{"formula": "hexagonal manganese disilicide", "sg": "P6422", "case": "on the lattice of VSi2", "xc": "r²SCAN", "remark": "without LO-TO splitting", "highest-frequency Γ mode without LO–TO splitting [cm-1]": 415}
{"formula": "tetragonal K2InF5", "sg": "P4/mmm", "xc": "LDA", "E_form [eV atom⁻¹]": -2.80}
{"formula": "Au2Cu2SnSb", "sg": "I4mm", "xc": "GGA-PBEsol", "average DOS within approximately ±0.2 eV of the Fermi level [states/eV per atom]": 0.311}
{"formula": "rhombohedral RbAlC2O6", "sg": "R-3", "xc": "LDA", "E_form [eV atom⁻¹]": -2.24}
{"formula": "Sr2K2NiO2Se2", "sg": "I4/mmm", "xc": "GGA-PBEsol", "remark": "without LO-TO splitting", "highest-frequency Γ mode without LO–TO splitting [cm-1]": 359}
{"formula": "SrAcInO4", "sg": "I4mm", "xc": "HSE", "computed electronic band gap [eV]": 4.06}
{"formula": "rhombohedral ordered Mg0.25Zn0.75S0.5Te0.5", "sg": "R3m", "xc": "PET-OMAD-S (machine-learned potential)", "remark": "without LO-TO splitting", "highest-frequency Γ mode without LO–TO splitting [cm-1]": 341}
{"formula": "monoclinic ordered Cs0.5KRb0.5AuP", "sg": "Pm", "case": "-2% biaxial strain in the (001) plane", "xc": "r²SCAN", "minimum optical phonon frequency ω_min at the Γ point (imaginary modes negative) [cm-1]": 44.19}
{"formula": "ScRhCuSi2", "sg": "I-4m2", "xc": "r²SCAN", "density [g cm⁻³]": 5.944, "average nearest-neighbor distance [Å]": 2.452, "unit cell dimension a [Å]": 3.864, "c-axis lattice parameter [Å]": 10.01, "Sc-site bond length averaged over the 16 nearest neighbours [Å]": 3.062}
{"formula": "orthorhombic PtPdAgZn", "sg": "Pmmm", "xc": "r²SCAN", "remark": "without LO-TO splitting", "highest-frequency Γ mode without LO–TO splitting [cm-1]": 212}
{"formula": "tetragonal germanium disulfide", "sg": "I-42d", "case": "at 2 GPa", "xc": "GGA-PBEsol", "minimum optical phonon frequency ω_min at the Γ point (imaginary modes negative) [cm-1]": 97.70, "average lattice thermal conductivity at 300 K [W/(m·K)]": 4.389, "300 K lattice thermal conductivity (LTC) transverse to the c axis [W/(m·K)]": 3.361, "c-axis phonon thermal conductivity κ_ph at T = 300 K [W/(m·K)]": 6.446, "κ_l,avg (300 K, no isotope scattering) [W/(m·K)]": 4.506}
{"formula": "tetragonal TiWSi", "sg": "P4/nmm", "xc": "r²SCAN", "density [g cm⁻³]": 9.217, "average nearest-neighbor distance [Å]": 2.574, "unit cell dimension a [Å]": 3.676, "c-axis lattice parameter [Å]": 6.929, "W-site bond length averaged over the 8 nearest neighbours [Å]": 2.625}
{"formula": "rhombohedral ordered In0.75Ga0.25Te0.5Se0.5", "sg": "R3m", "xc": "HSE06+D3(BJ)", "computed smallest direct gap [eV]": 0.524, "orientationally averaged effective hole mass (harmonic average) [m_0]": 0.187}
{"formula": "tetragonal Mg3SnSe4", "sg": "P4/mmm", "xc": "r²SCAN", "E_form [eV atom⁻¹]": -1.13}
{"formula": "MgVGe", "sg": "P4/nmm", "case": "at 4 GPa", "xc": "r²SCAN", "remark": "without LO-TO splitting", "highest-frequency Γ mode without LO–TO splitting [cm-1]": 311}
{"formula": "tetragonal AgCu2SbTe4", "sg": "I-42m", "xc": "HSE", "remark": "doubtful", "computed electronic band gap [eV]": 0.37}